Calculated properties

1. Li$_3$CaAsTe [#26]: DFT-r2SCAN V/N 21.2 Å³ per atom